First-principles data

Calculations on the reaction Si-Si + NH3 → Si-NH2 + H-Si of one molecule with one Si-Si bond in Si44O66 model of amorphous SiOₓ with x = 1.5 (representative site, bond length 2.29 Å, first shell of attacked Si: 2 O + 2 Si, first shell of leaving Si: 1 O + 3 Si at 101°, 104°, 110° to the bond) with PBE0-D3(BJ) on r²SCAN+rVV10 geometries (remark: the same calculation in r2SCAN+rVV10 missed its lab check on reaction energies; the glass is a bond-switching model) yield a product-state energy with the free molecule plus empty glass as the zero of energy (negative = more stable) of 0.70 eV.
With rev-vdW-DF2, we obtain for the reaction Mo(C2H5)Cp2Cl* → MoCp2Cl* + C2H5* on Mo(110) (remark: this method puts whole depositions too far uphill) an energy change of the surface reaction, each species adsorbed on its own of -0.62 eV.
With r²SCAN+rVV10//rev-vdW-DF2, we obtain for splitting of chemisorbed CHNH2 into adsorbed CHNH and a hydrogen adatom on Si-terminated WSi2(112) with the tetragonal structure (remark: not checked against measurements; the surface itself rearranges) an energy change of the surface reaction, each species adsorbed on its own of -0.41 eV.
With r²SCAN+rVV10//rev-vdW-DF2, we obtain for CH3O* dissociation to HCHO* + H* on the CoSi2(110) surface exposing both Co and Si (remark: not checked against measurements) an energy change of the surface reaction, each species adsorbed on its own of 0.18 eV.
Calculations on release of N,N'-dimethylacetamidinate from adsorbed Al(Me-amd)I2 as Me-amd*, leaving AlI2*, on Al/Ir-terminated IrAl(110) (Me-amd: N,N'-dimethylacetamidinate) with optB88-vdW//rev-vdW-DF2 (remark: this method puts whole depositions too far uphill; an adsorbate has partly split) yield an energy change of the surface reaction, each species adsorbed on its own of 0.38 eV.
With HSE06-D3(BJ)//r²SCAN+rVV10, we obtain for the reaction BH2* → BH* + H* (decomposition of an adsorbed fragment; the group's H moves to a surface Ge atom that is three or more bonds from its site, and its B atom bonds to a surface Ge atom that is two bonds from its site) at the two atoms of one dimer (Ge-BH2 and Ge-H) on otherwise clean Ge(001)-2x1 strained in plane by −1.5% (surface cell area 2.48 nm²) (remark: not checked against measurements; a state with two lone dangling bonds may have a lower, spin-polarized form; the surface rearranged as it relaxed) a reaction energy of 0.70 eV.
Calculations on the reaction C2H4* → CH2CH* + H* on Al-terminated Al3Ti(110) with r²SCAN+rVV10//rev-vdW-DF2 (remark: not checked against measurements) yield an energy change of the surface reaction, each species adsorbed on its own of 0.08 eV.
Calculations on the reaction O-H* + SiH3(NiPr2) → O-SiH2(NiPr2)* + H2 (SiH3(NiPr2) = (diisopropylamino)silane) on methylated amorphous SiO2 with 2.8 × 10¹⁴ Si-CH3/cm² and 1.4 × 10¹⁴ OH/cm² (SiOCH model) (1.45 nm² surface unit cell) with rev-vdW-DF2//r²SCAN+rVV10 (remark: not checked against measurements; one patch of a glass that a learned potential made; the slab may have a lower form) yield a reaction energy with the products still adsorbed, referenced to the separated reactants of -1.58 eV, an overall energy change of reaction from isolated reactants to isolated products of -1.53 eV and an energy required to desorb the gaseous product of 0.05 eV.
Calculations on the reaction Zn(dmap)* → Zn* + dmap* on Ni(111) (dmap: 1-dimethylamino-2-propoxide) with r²SCAN+rVV10//rev-vdW-DF2 (remark: this method puts whole depositions too far uphill) yield an energy change of the surface reaction, each species adsorbed on its own of -0.03 eV.
With RPBE//rev-vdW-DF2, we obtain for H atom transfer from adsorbed CH3CHCH2 to the Si-terminated NiSi2(111) surface, leaving CH3CHCH* (remark: not checked against measurements) an energy change of the surface reaction, each species adsorbed on its own of 0.08 eV.
Calculations on the reaction Rh(CH2CHCH2)(CO)2* + O* → Rh(CH2CHCH2)(CO)* + CO2* on Rh(111) with r²SCAN+rVV10//rev-vdW-DF2 (remark: this method puts whole depositions too far uphill; the slab's lower magnetic state isn't used) yield an energy change of the surface reaction, each species adsorbed on its own of 1.02 eV.
With ωB97M-V//r²SCAN+rVV10, we obtain for the reaction PH3 → PH2* + H* (with the H going to the surface's N, opening one of the surface's Si-N bonds) on a-Si3N4 with an areal density of 4.3 per nm² for NH2 and 4.3 per nm² for NH (1.16 nm² surface unit cell) (remark: not checked against measurements; its edge-sharing tetrahedra may be unusually reactive; one patch of a glass that a learned potential made; the slab has a lower form) an energy of the adsorbed products relative to the separated reactants, with surface annealing of 0.05 eV.
Calculations on the reaction Ru(EtCp)* + H* → Ru* + EtCpH* on Al-terminated RuAl(100) (EtCpH: 1-ethylcyclopentadiene) with r²SCAN+rVV10//rev-vdW-DF2 (remark: this method puts whole depositions too far uphill) yield an energy change of the surface reaction, each species adsorbed on its own of 1.83 eV.
With RPBE//rev-vdW-DF2, we obtain for AlH2–acac bond cleavage in AlH2(acac)*, leaving AlH2* and acac*, on Cu(111) (acac: acetylacetonate) (remark: this method puts whole depositions too far uphill) an energy change of the surface reaction, each species adsorbed on its own of 2.23 eV.
With RPBE//rev-vdW-DF2, we obtain for the reaction Mo(N(CH3)2)2(NH3)* → Mo(N(CH3)2)(NH3)* + N(CH3)2* on Mo/N-terminated β-Mo2N(001) (remark: this method puts whole depositions too far uphill) an energy change of the surface reaction, each species adsorbed on its own of 0.65 eV.
With optB88-vdW//rev-vdW-DF2, we obtain for CHOH(ads) → CH(ads) + OH(ads) on Al3Ta(110) with Al termination (remark: not checked against measurements) an energy change of the surface reaction, each species adsorbed on its own of -1.89 eV.